Calculated properties

According to r2SCAN, the I_i defect in Ni2Al3 in P-3m1 (alternative low-energy site, I kicks out a host Al atom and occupies its site, coordinated by 5 Ni and 6 Al, 0.28 Å from the nearest ideal Al position, with host Al displaced off-lattice) has a closest I-Ni contact of 2.42 Å and a closest I-Al contact of 2.80 Å.
According to r²SCAN-D4//ωB97X-D3(BJ), the vapor-phase elimination of atomic H from SbH2(NiPr2) to give SbH(NiPr2) (remark: not checked against measurements) has a D_0 of 2.48 eV.
According to HSE06 on r²SCAN+rVV10 geometries, a 4-layer stack of GaS in AbbA CaaC BccB CbbC stacking (sites labeled bottom to top, uppercase for anions and lowercase for cations) (remark: not checked against measurements) has a CBM weight on layer 1 from the bottom of 10 %, a CBM weight on layer 2 from the bottom of 27 %, a CBM weight on layer 3 from the bottom of 43 % and a CBM weight on layer 4 from the bottom of 20 %.
At the harmonic transition-state theory on optB88-vdW//rev-vdW-DF2 level, the reaction ZrCp2Cl2* + Si* → ZrCp2Cl* + SiCl* on Si-terminated ZrSi2(021) (axes c < a < b) (remark: the same calculation in rev-vdW-DF2 missed its lab check on barriers; the barrier may be far too high, as the path may not begin at the reactant's lowest pose) shows a log10 of the forward reaction rate per site in s⁻¹ at unit coverages and 200 °C of 4.0, a log10 of the forward reaction rate per site in s⁻¹ at unit coverages and 300 °C of 5.4, a log10 of the forward reaction rate per site in s⁻¹ at unit coverages and 400 °C of 6.5 and a log10 of the site-normalized backward rate constant in s⁻¹ at unit coverages, 300 °C of 6.5.
According to RPBE//rev-vdW-DF2, CH3CH2OH* → CH3CH2O* + H* on Mo(110) precovered with 5.3 I/nm² (1.12 nm² surface supercell) (remark: the layer rearranges into a higher form than its reference, and a lower one may exist) has an activation energy of the reverse reaction from the separately adsorbed products of 1.13 eV and a transition-state destabilisation relative to the clean surface, both energies referenced to the gas (positive = less stable) of 0.57 eV.
At the RPBE//rev-vdW-DF2 level, CH4(a) → CH3(a) + H(a) on the Ir(100) facet (remark: the reactant is unbound in this method, so this means little) shows an activation barrier relative to the adsorbed reactant of 0.64 eV.
At the PBEsol on HSE06 geometries level, Hf on Ga's site next to interstitial O in beta-Ga2O3 in C2/m (charge 0, spin 1/2, on the Ga site with 6 O at a mean 2.00 Å, about C1 symmetry, nucleus: Hf with 7 O at 2.04 to 2.22 Å, part of the defect, 2.08 Å from the atom with the most spin) (remark: this charge is never the stable one) shows a site spin magnetisation (Voronoi-cell integration) of -0.008 electrons.
According to r2SCAN, the H_i defect in cubic BAs (charge +1, Cs symmetry, atom: the defect's H, with 1 B and 1 As as neighbours) (remark: nearly free or unstable along this axis, and far from harmonic) has a minimum principal value of the onsite force-constant tensor Φ_ii (all other atoms clamped) of 0.23 eV/Å².
At the r²SCAN on HSE06 geometries level, the W_Hf–O_i complex in monoclinic HfO2 in P2_1/c (charge +1, spin 1/2, about C1 symmetry, nucleus: W with 7 O at 1.87 to 2.29 Å, part of the defect, 3.72 Å from the atom with the most spin) (remark: this charge is never the stable one) shows a site spin magnetisation (Voronoi-cell integration) of 0.000 electrons.
According to HSE06 ΔSCF, an Al atom (bonded to 4 O at 1.72 to 1.87 Å; 2.0 Å from the defect's centre; 0.8 Å into the amorphous Al2O3 from the interface) at an O vacancy (charge +2; 0.6 Å into the amorphous In3GaZn2O8 from the interface) in a stack of amorphous Al2O3/amorphous In3GaZn2O8 heterostructure (remark: atoms' shifts narrowly missed their lab check; one small model of the interface; includes a wider rearrangement of the stack; atoms move off their sites; the frozen core made Al's shifts 12% off in test molecules) has an E_B − ⟨E_B⟩ for Al 2p (average taken inside the amorphous Al2O3 without the defect) of 1.18 eV.
At the LAK on r²SCAN geometries level, an O atom (bonded to 2 In, 1 Ga and 1 Zn at 2.04 to 2.33 Å) in amorphous In-Ga-Zn oxide (In:Ga:Zn = 1:4:1) (defect-free, quenched sample 7) (remark: such values missed their lab check; a learned potential made the glass) shows a ¹⁷O quadrupole coupling constant (C_Q) of 3.06 MHz.
According to r²SCAN+rVV10, Ga-doped polar orthorhombic Hf0.5Zr0.5O2 (Pca2₁) with Ga on 12.5% of cation sites and charge-compensating vacancies on 3.12% of O sites (coherent with the (001) plane of the polar phase at +2% biaxial strain, in its own most stable orientation, one SQS supercell (Hf14Zr14Ga4O62)) (remark: not checked against measurements; the polar phase is strongly distorted) has a ΔE vs. polar Pca21 film of -14.9 meV per formula unit.
According to r²SCAN+rVV10, the band of the Si-O stretch of OH bonded to Si (mixed with the motion of the slab's own bonds; bend of OH bonded to Si; the higher in wavenumber of 2 such; 7 modes per cell) at the reacting site before the step Zr-O-H* + HfCl4 → Zr-O-HfCl3* + HCl (earlier: ZrCl4 binds at O-H and loses Cl as HCl, then H2O replaces the grafted group's Cl with OH, releasing HCl (three times)) on α-cristobalite SiO2(101) with 4.9 single silanols per nm² (1.6 nm² cell) has an average bond length for the stretching mode of 1.619 Å, an axial component of the bond's Cartesian interatomic force constant of 27.9 eV/Å² and a proportion of the band due to the named motion of 58 %.
At the TASK level, H interstitial near the m-ZrO2(001)/a-SiO2 interface (within amorphous SiO2, 1.5 Å off interface 1, attached to 1 O in charge state q = +1, to 1 Si in charge state q = -1) (remark: one site in one model; one charge is only metastable; includes a wider rearrangement of the stack; the H stays a proton, with its electrons on the stack's own atoms; not converged with the cell's size; its depth differs with its charge; the same calculation in HSE06 missed its lab check) shows a (+1/0) charge transition level above the VBM of monoclinic ZrO2 of 5.46 eV.
According to PBEsol on r²SCAN geometries, yttrium diffusing by the vacancy mechanism in VN in P-6m2 (on the V sublattice, in a pair with one V vacancy) (remark: the same calculation in r2SCAN missed its lab check; a structure wasn't relaxed in its final electronic state) has a diffusion activation energy at constant vacancy concentration of 1.73 eV.
At the r²SCAN+rVV10 level, a bilayer of BiTeI (Te-Bi-I from the bottom) on BiTeI (I-Bi-Te from the bottom) sliding from AcB CaB to AcB AbC stacking (sites labeled bottom to top, uppercase for anions and lowercase for cations) (remark: not checked against measurements) shows a lattice constant set equal to that of the freestanding monolayer of 4.352 Å, a magnitude of the electrostatic potential drop across a lone BiTeI layer on this lattice of 0.380 V, an electrostatic potential step change (top − bottom, in vacuum) of 75.2 mV, a reversible 2D polarisation P_⊥ (half the absolute change in perpendicular dipole moment per unit area) of 0.333 pC/m, an interlayer E_bind of 15.42 meV/Å² and a sliding activation barrier E_a of 25.47 meV per unit cell.
At the rev-vdW-DF2 level, the reaction Zr(cyclo[C(CH2)CHCHCHCH])(CH3O)(MeCp)(CH3)* → Zr(CH3O)(MeCp)(CH3)* + cyclo[C(CH2)CHCHCHCH]* on Al-terminated D023-ZrAl3(110) (remark: this method puts whole depositions too far uphill) shows a ΔE of reaction with adsorbates at infinite separation of -0.41 eV.
At the PBEsol + Kubo-Greenwood level, randomly distributed Ag_Ni substitutional defects in NiSi in Pnma (6.2 defects per 100 lattice sites, i.e. 12% of the Ni sublattice, static lattice, directionally averaged) (remark: the extrapolation to zero broadening is over 20% unsure) shows a residual electrical resistivity of 10.0 uOhm cm and a ratio of residual resistivity ρ_0 to defect content of 1.6 μΩ cm per % of sites.
At the r²SCAN+rVV10 level, the reaction Ge2H6(g) + Cl* → GeH3* + GeH3Cl(g) (exchange with a surface group; the two bonds swap partners) at a surface Ge atom on Cl/Ge(001)-(2×1) (surface cell area 2.56 nm²) shows a d_Ge-Ge (new bond, final state) of 2.43 Å.
According to DLPNO-CCSD(T)/CBS//B3LYP-D4 plus ωB97M-V/SMD solvation with no outer waters, the reaction of [Pt(OH)4(H2O)2] with C2H8N2 in water to give [Pt(C2H8N2)(OH)4] and 2 H2O (ligand, in any protonation state: ethylenediamine) (remark: not checked against measurements, and ωB97M-V/SMD's mean absolute error on binding constants is 9.3 log units) has a log10 equilibrium constant (25 °C) of 32.2.
According to HSE06, the N_O–Na_Zn complex in wurtzite ZnO in P6_3mc (charge +2, spin 1, about C1 symmetry, nucleus: Na with 3 O at 2.13 to 2.21 Å and 1 N at 2.77 Å, part of the defect, 2.77 Å from the atom with the most spin) (remark: the isotropic part lacks core polarization) has an a_iso(²³Na) of 3.47 MHz and an axial component (A∥ − A_iso)/2 of the sodium-23 hyperfine tensor of 1.29 MHz.
According to rev-vdW-DF2, WOF4(gas) + 3 H2(gas) → W(solid) + H2O(gas) + 4 HF(gas) (remark: this method missed its lab check, putting depositions too far uphill) has a reaction energy (electronic) of 2.08 eV, a reaction Gibbs energy at 200 °C with all gaseous species at partial pressures of 1 bar of 1.66 eV, a reaction Gibbs energy at 300 °C with all gaseous species at partial pressures of 1 bar of 1.48 eV and a reaction Gibbs energy at 400 °C with all gaseous species at partial pressures of 1 bar of 1.31 eV.
At the LDA level, Sr/Ge co-substituted AlN in the layered hexagonal phase, kept flat, with cation-site fractions of 4.17% and 4.17%, respectively (unstressed, disorder represented by a single Al44Sr2Ge2N48 quasirandom cell) (remark: the same calculation in HSE06 missed its lab check) shows a computed VBM–CBM gap (counting any defect levels) of 2.48 eV.
According to B2GP-PLYP-D3(BJ)//ωB97X-D3(BJ), the gas-phase dissociative ionization e⁻ + PdCpH → PdH + Cp⁺ + 2 e⁻ (remark: not checked against measurements) has a 0 K thermochemical threshold energy of 10.48 eV.